{"formula": "gaseous Zr(OMe)3(SMe)", "case": "name: (methanethiolato)trimethoxozirconium", "xc": "ωB97M-V//ωB97X-D3(BJ)", "remark": "not checked against measurements; the ion is at best metastable; a dipole-bound anion wouldn't show in this basis", "adiabatic EA [eV]": -0.10}
{"formula": "gaseous SiH3(OCH2CF3)", "case": "name: (2,2,2-trifluoroethoxy)silane", "xc": "CCSD(T)//ωB97X-D3(BJ)", "remark": "not checked against measurements; the ion is at best metastable", "adiabatic EA [eV]": -0.71, "vertical detachment energy of the anion [eV]": 1.12}
{"formula": "gaseous SiH3(SH)", "case": "name: (sulfanyl)silane", "xc": "ωB97M-V//ωB97X-D3(BJ)", "remark": "not checked against measurements; the ion is at best metastable", "adiabatic EA [eV]": -0.55, "vertical detachment energy of the anion [eV]": 1.12}
{"formula": "gaseous AlH2(tBu)", "case": "name: (tert-butyl)dihydridoaluminium", "xc": "ωB97M-V//ωB97X-D3(BJ)", "remark": "not checked against measurements", "adiabatic EA [eV]": 0.26, "vertical detachment energy of the anion [eV]": 0.91}
{"formula": "gaseous MoOCl2(SMe2)", "case": "name: dichloro(dimethyl sulfide)oxomolybdenum", "xc": "ωB97M-V//ωB97X-D3(BJ)", "remark": "not checked against measurements; a ground state's spin is unsure", "adiabatic EA [eV]": 1.61}
{"formula": "gaseous W(O)H2", "case": "name: dihydridooxotungsten", "xc": "CCSD(T)//ωB97X-D3(BJ)", "remark": "not checked against measurements; a ground state's spin is unsure", "adiabatic EA [eV]": 1.39, "vertical detachment energy of the anion [eV]": 1.39}
{"formula": "gaseous i-C3F7", "case": "name: heptafluoroisopropyl radical", "xc": "r²SCAN-D4//ωB97X-D3(BJ)", "remark": "this method's mean absolute error is over its lab check's limit", "adiabatic EA [eV]": 2.35}
{"formula": "gaseous Mo(PH3)", "case": "name: (phosphine)molybdenum", "xc": "ωB97M-V//ωB97X-D3(BJ)", "remark": "not checked against measurements; a species has a lower, rearranged form; the ion is at best metastable", "adiabatic EA [eV]": 0.39}
{"formula": "gaseous BCl(OH2)", "case": "name: aquachloroboron", "xc": "CCSD(T)//ωB97X-D3(BJ)", "remark": "not checked against measurements; the ion is at best metastable", "adiabatic EA [eV]": 0.30, "vertical detachment energy of the anion [eV]": 0.60}
{"formula": "gaseous V(OH)2", "case": "name: dihydroxovanadium", "xc": "ωB97M-V//ωB97X-D3(BJ)", "remark": "not checked against measurements; a ground state's spin is unsure; spin-contaminated", "adiabatic EA [eV]": 0.29, "vertical detachment energy of the anion [eV]": 0.26}
{"formula": "gaseous Zr(MeCp)2Me(OMe)", "case": "name: methoxo(methyl)bis(methylcyclopentadienyl)zirconium", "xc": "r²SCAN-D4//ωB97X-D3(BJ)", "remark": "not checked against measurements; the ion is at best metastable", "adiabatic EA [eV]": 0.05, "vertical detachment energy of the anion [eV]": 0.40}
{"formula": "gaseous RuCp(allyl)(CO)", "case": "name: (allyl)(carbonyl)(cyclopentadienyl)ruthenium", "xc": "PBE0-D3(BJ)//ωB97X-D3(BJ)", "remark": "not checked against measurements; the ion is at best metastable", "adiabatic electron affinity including structural rearrangement of the anion [eV]": -0.11, "vertical detachment energy of the rearranged anion [eV]": 1.92}
{"formula": "gaseous Hf(NMe2)4", "case": "name: tetrakis(dimethylamido)hafnium (TDMAH)", "xc": "PBE0-D3(BJ)//ωB97X-D3(BJ)", "remark": "not checked against measurements; the ion is at best metastable", "adiabatic EA [eV]": -0.66, "vertical detachment energy of the anion [eV]": 0.46}
{"formula": "gaseous Ge(OH)(dmap)", "case": "name: (1-dimethylamino-2-propoxo)(hydroxo)germanium", "xc": "r²SCAN-D4//ωB97X-D3(BJ)", "remark": "not checked against measurements; the ion is at best metastable; a dipole-bound anion wouldn't show in this basis", "adiabatic electron affinity including structural rearrangement of the anion [eV]": -0.19}
{"formula": "gaseous GeH(CO)", "case": "name: carbonylhydridogermanium", "xc": "ωB97M-V//ωB97X-D3(BJ)", "remark": "not checked against measurements", "adiabatic EA [eV]": 1.24}
{"formula": "gaseous MoCl4(NHMe)", "case": "name: tetrachloro(methylamido)molybdenum", "xc": "ωB97M-V//ωB97X-D3(BJ)", "remark": "not checked against measurements", "adiabatic EA [eV]": 3.86}
{"formula": "gaseous RhBr4", "case": "name: rhodium tetrabromide", "xc": "B2GP-PLYP-D3(BJ)//ωB97X-D3(BJ)", "remark": "not checked against measurements; a ground state's spin is unsure", "adiabatic EA [eV]": 4.11, "vertical detachment energy of the anion [eV]": 4.59}
{"formula": "gaseous C6H5S (SMILES [S]c1ccccc1)", "xc": "ωB97M-V//ωB97X-D3(BJ)", "remark": "not checked against measurements", "adiabatic EA [eV]": 2.29}
{"formula": "gaseous Ir(NCMe)", "case": "name: (acetonitrile)iridium", "xc": "ωB97M-V//ωB97X-D3(BJ)", "remark": "not checked against measurements", "adiabatic electron affinity (AEA) with the anion as a loose complex of fragments [eV]": 0.79}
{"formula": "gaseous GeH2(NHMe)", "case": "name: dihydrido(methylamido)germanium", "xc": "ωB97M-V//ωB97X-D3(BJ)", "remark": "not checked against measurements", "adiabatic EA [eV]": 1.48}
{"formula": "gaseous Ta(OMe)5", "case": "name: pentamethoxotantalum", "xc": "PBE0-D3(BJ)//ωB97X-D3(BJ)", "remark": "not checked against measurements; the ion is at best metastable", "adiabatic EA [eV]": -0.30, "vertical detachment energy of the anion [eV]": 0.53}
{"formula": "gaseous GeMe3Cl", "case": "name: chlorotrimethylgermane", "xc": "ωB97M-V//ωB97X-D3(BJ)", "remark": "not checked against measurements; the ion is at best metastable; a dipole-bound anion wouldn't show in this basis", "adiabatic electron affinity (AEA) with the anion as a loose complex of fragments [eV]": -0.42}
{"formula": "gaseous WHF3", "case": "name: trifluorohydridotungsten", "xc": "PBE0-D3(BJ)//ωB97X-D3(BJ)", "remark": "not checked against measurements; a ground state's spin is unsure", "adiabatic EA [eV]": 1.27, "vertical detachment energy of the anion [eV]": 2.38}
{"formula": "gaseous ZrI3", "case": "name: zirconium triiodide", "xc": "B2GP-PLYP-D3(BJ)//ωB97X-D3(BJ)", "remark": "not checked against measurements; a ground state's spin is unsure", "adiabatic EA [eV]": 1.67}